Calculated properties

tetragonal Ba4Nb3O10 (space group I4/mmm) was studied in DFT (r2SCAN), where its CIELAB lightness equals 26, its CIELAB a* equals 48, its CIELAB b* (+ yellow, − blue) equals -7 and its metric chroma C*ab equals 48.
Within DFT (r2SCAN), ε-Ag3Sn is found to have a CIELAB b* (+ yellow, − blue) of -3.
Within DFT (r2SCAN), tetragonal CaCo2SiP (space group I4mm) is found to have a CIELAB a* of 2.
Within DFT (r2SCAN), tetragonal Co8Ir (space group I4/mmm) is found to have a CIELAB a* of -2, a CIELAB b* (+ yellow, − blue) of 5 and a metric chroma C*ab of 5.
Within DFT (r2SCAN), CoNiAl2 (space group P4/mmm) is found to have a CIELAB b* (+ yellow, − blue) of 0.00.
tetragonal Fe4CoSiB2 (space group I4/mcm) was studied in DFT (r2SCAN), where its metric chroma C*ab equals 2.
Within DFT (r2SCAN), tetragonal MgTaPt6 (space group P4/mmm) is found to have a CIELAB a* of 1.
Within DFT (r2SCAN), cubic Fe13Si3 (space group Pm-3m) is found to have a CIELAB b* (+ yellow, − blue) of 3 and a metric chroma C*ab of 3.